Q: What does LDA give for CaCH<sub>2</sub>O<sub>3</sub>Cl (C2/m) (+2% equibiaxial strain in (001), other strain components zero)?
A: The hole mass (harmonic mean over directions) is 2.931 m_e.

Q: What does vdW-DF2 give for LiZn5O3F5 (R3m) (remark: doubtful)?
A: The hole mass (harmonic mean over directions) is 1.436 m_e.

Q: What does GGA-PBEsol give for In2 La1 O6 Y1 (P3m1)?
A: The hole mass (harmonic mean over directions) is 4.825 m_e.

Task: estimate the GGA-PBEsol result for KAuS (Cmcm) (-1.6% uniaxial strain along [001]).
Answer: hole mass (harmonic mean over directions) 0.832 m_e